DFT results

Q: What does r2SCAN+rVV10 give for a surface Hf atom (bonded to 3 O and 4 F, and to O of the adsorbate; 2.1 Å below the adsorbate-free surface's top heavy atom) beside intact adsorbed acetic acid on fluorinated (1̄11) face of monoclinic-phase HfO₂ carrying 18.3 fluorine atoms per square nanometer (coverage 0.76 × 10¹⁴ cm⁻²) (remark: the surface is metastable, as it has a lower form; a bond of the surface opens)?
A: The min. Hf-O bond distance is 1.96 angstrom, the length of the longest hafnium–oxygen bond is 2.31 angstrom, the min. Hf-F bond distance is 2.06 angstrom, the length of the longest hafnium–fluorine bond is 2.40 angstrom and the distance from surface Hf to the bonded O atom of the adsorbate is 2.16 angstrom.